Calculated properties

1. 1,2,4-triazole adsorbed on bare TiN(100), molecular adsorption, coverage 0.86 nm⁻²: vdW-DF2 closest bonding distance of adsorbate N to surface Ti 2.31 Å